DFT results

With HISS, we obtain for the Fe–vacancy complex (Fe_Ga–V_N) in GaN (net spin 4 μB at charge 0 and 3 μB at charge -1) (remark: such values missed their lab check) a vertical photoionization energy for electron emission from charge state -1 of 1.78 eV and a vertical emission energy for radiative hole capture at charge state -1 of 2.28 eV.